First-principles data

compound & system & functional & remark & surface excess energy per unit area relative to the parent crystal and gaseous HF at 0 K, averaged over both sides [J/m²] & E$_{form}$ from bulk monoclinic P21/c and free molecular HF at 0 K [meV per cation] \\
\hline
a free-standing (101) film of 8 cation layers cut from polar orthorhombic (Pca21) Hf0.5Zr0.5O2 & polar axis c, Hf and Zr in alternate planes, with 1 HF taken up on each face per 37 Å² cell & one-shot HSE06 on r2SCAN+rVV10 orbitals and geometries & not checked against measurements; includes the effect of the field from its faces' net charge; it may have no barrier to the lower form; only metastable & 0.582 & 233.3 \\